DFT results

PBEsol predicts that Si_Hf at the ($\bar{1}$11) twin boundary in monoclinic HfO$_2$ (charge 0e, solute coverage 1/1.32 nm⁻²) (remark: not checked against measurements) has a Rice-Wang change in cleavage work per impurity atom (negative when embrittling), impurity left in place on cleavage of 2.48 eV.
PBEsol gives interstitial H in the coincidence interface of θ-CuAl$_2$(001), terminated by Al, with WC-type TaN(0001), terminated by Ta (solute coverage 1 atom per 1.08 nm², 3:15 coincidence cell, 15° rotation, TaN strained 0.1% and -3.7%) (remark: the same calculation in r2SCAN missed its lab check; an idealized interface, with no sites tried inside the TaN; the conductor would break within itself first; the fracture surfaces are metastable) a Rice-Wang change in cleavage work per impurity atom (negative when embrittling), impurity left on the CuAl$_2$ side of the cleaved interface of -0.21 eV.
PBEsol predicts that Ni at the fcc Cu Σ27(115)[1$\bar{1}$0] symmetric tilt grain boundary (1 solute atom per 1.00 nm²) (remark: only its sign in r2SCAN was checked against measurements) has a free-surface minus interface segregation energy per solute atom (Rice-Wang, negative = embrittling), with the most stable site on either fracture surface of 0.03 eV.
RPBE predicts that Sb-on-Si substitution at the tetragonal-MoSi$_2$(110)/wurtzite-AlN(000$\bar{1}$) coincidence interface, N-terminated on the AlN side (solute coverage 1 atom per 0.71 nm², 4:9 coincidence cell, 0.1° rotation, AlN strained -2.8% and -3.1%) (remark: the same calculation in r2SCAN missed its lab check; an idealized interface, with no sites tried inside the AlN; may depend strongly on the coverage; the conductor would break within itself first; the fracture surfaces are metastable) has a Rice-Wang change in cleavage work per impurity atom (negative when embrittling), impurity left on the MoSi$_2$ side of the cleaved interface of -1.92 eV.
RPBE gives Ni substituting for W at the coincidence interface of tetragonal WSi$_2$(110) with Ti-terminated TiN(111) (solute coverage 1 atom per 0.71 nm², 4:9 coincidence cell, 0.2° rotation, TiN strained 1.2% and 0.4%) (remark: the same calculation in r2SCAN missed its lab check; an idealized interface, with no sites tried inside the TiN; the conductor would break within itself first) a Rice-Wang change in cleavage work per impurity atom (negative when embrittling), impurity left on the WSi$_2$ side of the cleaved interface of -0.59 eV.
r²SCAN gives oxygen at the coincidence-lattice interface between the (111) face of Cu and the (110) face of Mo (A = 1.11 nm² per solute, coincidence lattice of 10:8 surface meshes, azimuthal rotation 5.3°, Mo strained by 0.3% and -1.7%) (remark: this method missed its lab check; an idealized interface, with no sites tried inside the Mo; the conductor would break within itself first) a ΔW$_{sep}$ per solute atom (Rice-Wang), solute on the Cu fracture surface, negative for embrittlement of -0.28 eV and a change in ideal work of separation per area, solute remaining on the Cu surface of -0.04 J/m².
PBEsol predicts that Zr on Cu sites at the (211) twin boundary in θ-CuAl$_2$ (1 solute atom per 0.74 nm²) (remark: not checked against measurements; a lower, rearranged form isn't counted; may depend strongly on the coverage) has a free-surface minus interface segregation energy per solute atom (Rice-Wang, negative = embrittling), with the most stable site on either fracture surface of -0.64 eV.
RPBE gives W replacing Al at the coincidence interface between Al$_3$Sc(111) and Ru(0001) (A = 0.87 nm² per solute, coincidence lattice of 3:13 surface meshes, azimuthal rotation 16.1°, Ru strained by 2.7% and 2.7%) (remark: the same calculation in r2SCAN missed its lab check; an idealized interface, with no sites tried inside the Ru; the conductor would break within itself first) a Rice-Wang change in cleavage work per impurity atom (negative when embrittling), impurity left on the Al$_3$Sc side of the cleaved interface of 0.31 eV.
PBEsol gives Sb substituting for Si at the metastable form of the coincidence interface of Si-terminated NiSi2(111) with N-terminated TiN(111) (one solute atom per 0.88 nm², matched at 7:12 surface cells, rotated by 10.9°, TiN strained by -2.8% and -2.8%) (remark: the same calculation in r2SCAN missed its lab check; an idealized interface, with no sites tried inside the TiN; the clean interface may be only metastable; the fracture surfaces are metastable; the conductor would break within itself first) a Rice-Wang change in cleavage work per impurity atom (negative when embrittling), impurity left on the TiN side of the cleaved interface of -2.11 eV.
PBEsol gives Cl substituting for Ni at the coincidence interface of Si-terminated NiSi$_2$(111) with Ta-terminated WC-type TaN(0001) (solute coverage 1 atom per 0.88 nm², 7:12 coincidence cell, 10.9° rotation, TaN strained -1% and -1%) (remark: the same calculation in r2SCAN missed its lab check; an idealized interface, with no sites tried inside the TaN; the conductor would break within itself first) a Rice-Wang change in cleavage work per impurity atom (negative when embrittling), impurity left on the TaN side of the cleaved interface of -3.88 eV.
PBEsol predicts that silicon at the coincidence-lattice interface of rhodium (111) with the (0001) face of β-phase Si$_3$N$_4$ (solute coverage 1 atom per 1.56 nm², 25:3 coincidence cell, 30° rotation, Si$_3$N$_4$ strained 2% and 2%) (remark: the same calculation in r2SCAN missed its lab check; an idealized interface, with no sites tried inside the Si3N4; the fracture surfaces are metastable; includes a transfer of charge that parted faces wouldn't have) has a Rice-Wang change in cleavage work per impurity atom (negative when embrittling), impurity left on the Si$_3$N$_4$ side of the cleaved interface of 2.03 eV.
RPBE predicts that Pb solute atom at the Σ9 (114) symmetric tilt grain boundary about the [1$\bar{1}$0] axis in body-centred cubic Mo (1 solute atom per 0.84 nm²) (remark: only its sign in r2SCAN was checked against measurements) has a free-surface minus interface segregation energy per solute atom (Rice-Wang, negative = embrittling), with the most stable site on either fracture surface of -2.20 eV.
RPBE predicts that substitutional S on Mo sites at the MoSi$_2$(110)/TaN(0001) interface (tetragonal MoSi$_2$, N-terminated WC-type TaN) (solute coverage 1 atom per 0.71 nm², 4:9 coincidence cell, 0.1° rotation, TaN strained 2.8% and 2.5%) (remark: the same calculation in r2SCAN missed its lab check; an idealized interface, with no sites tried inside the TaN; the fracture surfaces are metastable) has a Rice-Wang change in cleavage work per impurity atom (negative when embrittling), impurity left on the MoSi$_2$ side of the cleaved interface of -2.91 eV.
PBEsol predicts that Cu substituting for Si at the coincidence interface of tetragonal MoSi2(110) with bcc Ta(110) (one solute atom per 1.06 nm², matched at 3:7 surface cells, rotated by 24.7°, Ta strained by 1.4% and -3.1%) (remark: the same calculation in r2SCAN missed its lab check; an idealized interface, with no sites tried inside the Ta; the conductor would break within itself first) has a ΔW$_{sep}$ per solute atom (Rice-Wang), solute on the Ta fracture surface, negative for embrittlement of 0.34 eV.
PBEsol gives P at the coincidence interface of Rh(111) with Ti(0001) (one solute atom per 1.00 nm², matched at 16:13 surface cells, rotated by 13.9°, Ti strained by 1.6% and 1.6%) (remark: the same calculation in r2SCAN missed its lab check; an idealized interface, with no sites tried inside the Ti; the conductor would break within itself first) a ΔW$_{sep}$ per solute atom (Rice-Wang), solute on the Rh fracture surface, negative for embrittlement of -0.76 eV.
RPBE gives Cu on the Al site at the coincidence interface between RuAl(110) and Si-terminated 3C-SiC(111) (solute coverage 1 atom per 1.64 nm², 13:20 coincidence cell, 16.1° rotation, SiC strained 0.8% and -1.3%) (remark: the same calculation in r2SCAN missed its lab check; an idealized interface, with no sites tried inside the SiC; includes a transfer of charge that parted faces wouldn't have) a Rice-Wang change in cleavage work per impurity atom (negative when embrittling), impurity left on the SiC side of the cleaved interface of 1.68 eV.